Calculations on a pair made of a substitutional Si impurity at the Hf site and an O self-interstitial (Si_{Hf}–O_{i}) in monoclinic hafnium dioxide with hybrid DFT (HSE06) (remark: some electrons of Si_Hf–O_i(-4) may be the host's own; Si_Hf–O_i(-4) may not be converged; some electrons of Si_Hf(-2) may be the host's own) yield an E_bind ((Si_{Hf}–O_{i}) (q = -4) from Si_{Hf} (q = -2) + O_{i} (q = -2), energy cost of separating the pair) of -0.04 eV.